Simulation summary

With r2SCAN, we obtain for niobium trialuminide (NbAl$_{3}$) (#139) (D022 structure, [111] tensile loading, all other stress components relaxed to zero) (remark: not checked against measurements; in r2SCAN an instability sets in before the peak) an ε$_{eng}$ at peak tensile stress of 20 %.
Calculations on trinickel silicide (Ni$_{3}$Si) (#221) (Cu3Au-type (L1_2), tensile loading in the [111] direction, zero transverse and shear stresses) with RPBE (remark: not checked against measurements; in r2SCAN an instability sets in before the peak) yield an ε$_{eng}$ at peak tensile stress of 22.5 %.